According to HSE06, a defect pair of F at the O position and Ti at the Mg position in rock-salt MgO (charge 0, spin 3/2, about Cs symmetry, nucleus: Mg with 5 O at 2.03 to 2.13 Å, 2.93 Å from the atom with the most spin, mean of 2 alike) (remark: the isotropic part lacks core polarization) has a ²⁵Mg isotropic hyperfine coupling constant of -7.99 MHz and an anisotropic ²⁵Mg hyperfine coupling constant b (A∥ = a + 2b) of -0.60 MHz.